ZnZrTe3 (space group P2_1/m) | r2SCAN+rVV10 | energy of formation: -0.78 eV per atom
Ti3NbC4 (space group Cmmm) | r²SCAN | energy of formation: -0.92 eV per atom
ScGa3O3 (space group P-31m) | r²SCAN | energy of formation: -1.83 eV per atom
ScNb(BO3)2 (space group R-3) | r²SCAN | energy of formation: -2.83 eV per atom
CoAl2Si (space group Pnma) | r²SCAN | energy of formation: -0.28 eV per atom
Ni3In2Bi5 (space group P2/m) | r2SCAN+rVV10 | energy of formation: -0.06 eV per atom
BaLa4Si3O13 (space group P6_3) | r²SCAN | energy of formation: -3.54 eV per atom
Ga2Mo4O9 (space group P-3c1) | r2SCAN+U | energy of formation: -1.98 eV per atom